Simulation summary

According to rev-vdW-DF2, NaBaBO₃ (space group C2/m) has a net magnetization of 0.00 μ_B/atom.
At the r2SCAN+rVV10 level, KLaSi(CN2)4 (space group P21212) shows a net magnetization of 0.00 μ_B/atom.